DFT results

compound; system; functional; remark; quadrupole coupling C_Q of ⁷¹Ga [MHz]
a-Ga2O3; "Ga atom (bonded to 6 O; 3.11 Å from the defect) at interstitial H (charge -1; as a hydroxyl; nearest metals Ga at 2.5 Å, Ga at 2.5 Å, Ga at 2.8 Å, Ga at 2.9 Å and Ga at 3.1 Å)"; HSE06 on r2SCAN geometries; "such values missed their lab check; a learned potential made the glass; metals trap two of the electrons"; 19.7
amorphous Ga-Zn-O with Ga:Zn = 5:1; "Ga atom (bonded to 4 O; 3.70 Å from the defect) at an O vacancy holding one H (charge -1; as H on metal; the missing O was bonded to 2 Ga and 1 Zn; nearest metals Ga at 1.4 Å, Ga at 1.8 Å, Zn at 2.8 Å, Ga at 3.2 Å and Ga at 3.3 Å)"; HSE06 on r2SCAN geometries; "such values missed their lab check; a learned potential made the glass; metals trap two of the electrons"; 26.0
amorphous Ga-Zn-O with Ga:Zn = 2:1; "Ga atom (bonded to 4 O; 3.27 Å from the defect) at interstitial H (charge -1; as H on metal; nearest metals Ga at 1.6 Å, Zn at 2.5 Å, Zn at 3.0 Å, Zn at 3.1 Å and Zn at 3.2 Å)"; LAK on r2SCAN geometries; "such values missed their lab check; a learned potential made the glass; usually not the lowest form at this charge"; 10.7
In-Ga-Zn oxide (amorphous, 3:2:1 metal atomic ratio); "Ga atom (bonded to 4 O; 2.95 Å from the defect) (the lower in coupling of 2 such) at an O vacancy (charge +2; the missing O was bonded to 1 In and 2 Ga; nearest metals Ga at 1.7 Å, In at 2.3 Å, Ga at 2.9 Å, Ga at 3.0 Å and In at 3.5 Å)"; HSE06 on r2SCAN geometries; "such values missed their lab check; a learned potential made the glass; the sign means little, as η is near 1"; -13.5